Calculations on Y3NbFe8 in R3m with r²SCAN+SOC yield an orbital moments (spins along c, Nb) of -0.029 μB and an orbital moments (spins along a, Nb) of -0.029 μB.

With DFT (r2SCAN), we obtain for NiPt5Ag2 in I4/mmm a states at the Fermi level of 0.81 per eV per atom.

Calculations on monoclinic Ta<sub>2</sub>CaSr<sub>3</sub>O<sub>9</sub> in P2<sub>1</sub>/c, No. 14 with DFT (r2SCAN) yield a volume of 14 Å³ per atom.

With DFT (r2SCAN), we obtain for rhombohedral RhBa<sub>3</sub>TlO<sub>6</sub> in R-3c, No. 167 a nearest neighbours (Rh–O) of 2.07 Å, a nearest neighbours (Tl–O) of 2.34 Å and a nearest neighbours (Ba–O) of 2.71 Å.

With DFT (r2SCAN), we obtain for tetragonal CuRh<sub>2</sub>Sc in P4/mmm, No. 123 an absorption of a small sphere in water (400 to 700 nm) of 12 μm²/μm³ and an absorption of a small sphere in water (700 to 1350 nm) of 5.2 μm²/μm³.

With DFT (r2SCAN), we obtain for HoMoO₄Cl in C2/m a nearest neighbours (Mo–O) of 1.74 Å, a nearest neighbours (Ho–O) of 2.27 Å and a nearest neighbours (Ho–Cl) of 2.69 Å.

With DFT (r2SCAN), we obtain for orthorhombic Pd<sub>2</sub>Rh<sub>3</sub>V<sub>3</sub> in Pmmm, No. 47 a largest spin moment within a sphere of 1.59 μB.

Calculations on LaAuIn in Pnma with DFT (r2SCAN) yield a unscreened plasma energy of free electrons of 3.02 eV, a least unscreened plasma energy over polarisations of 2.91 eV, a lowest plasmon of 11.73 eV, a plasmonic quality −ε1/ε2 at 633 nm of 0.07, a sunlight absorbed by an opaque piece of 45 % and a daylight through a 10 nm film of 27 %.